First-principles data

| formula | symmetry | system | theory | remark | result |
|---|---|---|---|---|---|
| NbTaIn2O8 | P2, no. 3 | +1.5% biaxial strain in the (010) plane | DFT (r2SCAN) | - | distance from tantalum to the furthest atom in its first coordination sphere 2.129 Å; out-of-plane strain normal to (010) -1.513 % |
| ordered Mg0.75Zn0.25S | R-3m, no. 166 | - | optPBE-vdW | - | E_f -1.38 eV atom⁻¹ |
| Mn3BeTe4 | P3m1, no. 156 | - | SevenNet-0 (machine-learned potential) | not the ground state | arithmetic mean of the Voigt and Reuss shear moduli 10.53 GPa; Young's modulus (Voigt–Reuss–Hill average) 29.19 GPa; elastic stiffness coefficient c11 56.96 GPa; elastic stiffness coefficient c12 34.33 GPa; elastic stiffness coefficient c13 33.46 GPa; elastic stiffness coefficient c33 70.69 GPa |
| Al2GaBN4 | R3m, no. 160 | - | hybrid DFT (HSE06) | doubtful: it includes the strain energy of another functional's geometry | E_f -0.98 eV atom⁻¹ |
| In3Ga5As8 | R3m | on the lattice of In3Ga5P8 | hybrid DFT (HSE06) | - | calculated lowest direct band-gap energy E_dir 1.216 eV |
| Bi4O2S2TeSe | Cm, no. 8 | - | HSE06+D3(BJ) | - | E_f -0.64 eV atom⁻¹ |
| CsSrI3 | Cmcm | - | PET-OMat-S (machine-learned potential) | without LO-TO splitting | top zone-centre optical mode 122 cm^-1 |
| Ca2Cs2AsP | P4mm, no. 99 | - | DFT (PBEsol) | - | static εr 12.7 |
| Ni5V | C2/m, no. 12 | +1% uniaxial strain along [001] | r²SCAN+rVV10 | - | mean atomic volume 10.6 Å³/atom |
| Zn6S3Se2Te | P-4m2, no. 115 | - | DFT-LDA | doubtful | mh* (harmonic average over directions) 0.455 m0 |
| In2Al2AsBi3 | P3m1, no. 156 | - | hybrid DFT (HSE06) | - | calculated bandgap energy 0.00 eV |
| B2 MnPd | Pm-3m | -2% biaxial strain in the (110) plane | DFT (PBEsol) | not the ground state | lowest ω_opt(Γ) (< 0 if imaginary) 202.6 cm^-1 |